DFT results

Calculations on a (211) slab of TiTaTc2 [Fm-3m] with DFT (r2SCAN) yield a work function of 3.94 eV. With the study of doping limits (r2SCAN+rVV10, against HSE06's band edges), we obtain for Ba2NbN3 [C2/c] a n-type doping limit below the conduction-band bottom of -0.57 eV, a p-type doping limit above the valence-band top of 0.68 eV and a higher doping limit of 0.68 eV. With r2SCAN+U+rVV10, we obtain for a (10-10) slab of 2H-AuAlO2 [P63/mmc] a surface energy of 1.32 J/m². With DFT (r2SCAN), we obtain for BaSr2RhO5 [Immm] a shear modulus of 61 GPa and a Young's modulus of 156 GPa.